DFT results

Calculations on a single Mo adatom on Cu(111) with In in a quarter of its top layer with r2SCAN+rVV10 (remark: functionals disagree on its spin; the added element's arrangement is assumed) yield a shortest distance to an Cu atom at the transition state of the lowest-barrier hop of 2.43 Å, a perpendicular height at the transition state for the most favourable hop, referenced to the clean surface's highest atom of 1.43 Å, a net Bader charge at the saddle point of the lowest-energy hopping path of 0.35 e and an absolute value of the Hirshfeld-projected spin moment on the adatom, easiest-hop TS of 3.98 Bohr magnetons.